Calculated properties

r²SCAN run on interstitial O2 molecule in amorphous In-Ga-Zn oxide (In:Ga:Zn = 1:3:6), charge -2, as a peroxide ion, with O bonded to Ga at 2.07 Å, Zn at 2.27 Å, and O bonded to Zn at 2.04 Å, Ga at 2.04 Å (remark: a learned potential made the glass) finished: O–O bond length = 1.482 angstrom, highest harmonic frequency from a partial Hessian of the defect atoms only = 859 cm⁻¹, mean Bader charge on those oxygen atoms = -0.72 e